Calculations on intermetallic Ca<sub>7</sub>MgZn<sub>2</sub> in I4/mmm, No. 139 with r2SCAN yield a formation enthalpy of -0.04 eV per atom.

Calculations on KCaBeBr5 in C2/c with r²SCAN+rVV10 yield an effective electron mass in the b direction of 0.41 m₀, an effective mass of electrons at an angle of 14° to the normal of the ab plane of 0.47 m₀ and an effective mass m<sub>n</sub>* for electrons 14° away from the a axis of 0.51 m₀.

With r2SCAN, we obtain for ruthenium iridium fluoride (RuIrF<sub>6</sub>) in R-3, No. 148 an electric field gradient V<sub>zz</sub> at Ru of 17.3 ×10²¹ V/m², a quadrupole asymmetry parameter for ruthenium of 0.00, a Ru quadrupolar coupling constant C<sub>Q</sub> (absolute value) of 193 MHz, a highest NQR transition frequency for Ru of 57.8 MHz, an electric field gradient V<sub>zz</sub> at F of 17.1 ×10²¹ V/m² and a quadrupole asymmetry parameter for fluorine of 0.47.

Calculations on FePdSbO<sub>6</sub> in P-31c, No. 163 with HSE06 yield a calculated band gap of 2.76 eV.

With r2SCAN, we obtain for intermetallic CuAu<sub>3</sub>Al<sub>2</sub> in C2/m, No. 12 an average Bader charge of Cu of 0.15 e, an average Bader charge of Au of -1.32 e and an average Bader charge of Al of 1.90 e.

With r2SCAN, we obtain for TlIr(SO4)2 in P-3 a formation enthalpy of -1.22 eV per atom.

Calculations on intermetallic Y<sub>3</sub>RuIn<sub>5</sub> in P-62m, No. 189 with r2SCAN yield a Drude plasma frequency of 3.13 eV, a r.m.s. Fermi speed of 4.15 ×10⁵ m/s, a ρλ of 22.4 ×10⁻¹⁶ Ω m², a lowest Drude plasma frequency of 2.90 eV, a max. plasma freq. of 3.24 eV and a ρλ product along the best axis of 21.6 ×10⁻¹⁶ Ω m².

Calculations on intermetallic YCoIr in Imma, No. 74 with r2SCAN yield a density of 11.2 g/cm^3.